## gaseous Li(O2CH)⁺, doublet, rearranged, cation of: (formato)lithium
ωB97X-D3(BJ) results
Hirshfeld charge on the Li atom: 0.78 e
Hirshfeld spin population on the Li atom: 0.00

## gaseous LiCp, name: (cyclopentadienyl)lithium
ωB97X-D3(BJ) results
Hirshfeld charge on the Li atom: 0.48 e
Hirshfeld charge on the cyclopentadienyl ligand: -0.47 e

## gaseous Li(OAc)⁺, doublet, cation of: (acetato)lithium
ωB97X-D3(BJ) results
Hirshfeld charge on the Li atom: 0.72 e
Hirshfeld charge on the acetato ligand: 0.28 e
Hirshfeld spin population on the Li atom: 0.00
Hirshfeld spin population on the acetato ligand: 1